According to transition-state theory on r2SCAN+rVV10, the reaction [CO2]H* + RuO4 → [CO2]ORuO2(OH)* at a full inhibitor layer of HCOOH (bound by HCOOH + OH* → CHO2* + H2O; 4.1 per nm²) on OH-terminated amorphous SiO2 (4.1 OH nm⁻²) (1.45 nm² cell, gas at 10 Pa) (remark: not checked against measurements; an unconfirmed saddle; one patch of a glass that a learned potential made; the slab has a lower form; with estimated vibrations) has an Arrhenius activation energy for reaction from the adsorbed state (250 °C) of 0.70 eV, a log10 of the first-order pre-exponential factor for reaction of the adsorbed species in s⁻¹ at 250 °C of 11.1, a log k (base 10, k in s⁻¹) for the surface reaction from the adsorbed state at 250 °C of 4.3, a log10(k_−1/s⁻¹) for the reverse step at 250 °C of -11.5 and a lg of the reactive collision probability at the surface at 250 °C of -5.2. At the transition-state theory on rev-vdW-DF2//r2SCAN+rVV10 level, the reaction [CHO2]* + MoO2Cl2 → Cl* + [CHO2]MoO2Cl at a full inhibitor layer of HCOOH (bound by HCOOH + NH2* → CHO2* + NH3; 4.3 per nm²) on amorphous Si3N4, surface groups: 4.3 NH2/nm² + 4.3 NH/nm² (1.16 nm² cell, gas at 10 Pa) (remark: not checked against measurements; from a constrained structure, not a true saddle; its edge-sharing tetrahedra may be unusually reactive; one patch of a glass that a learned potential made; the slab has a lower form; with estimated vibrations) shows an Arrhenius activation energy for reaction from the adsorbed state (400 °C) of 0.51 eV, a log k (base 10, k in s⁻¹) for the surface reaction from the adsorbed state at 400 °C of 9.4 and a lg of the reactive collision probability at the surface at 400 °C of -3.5.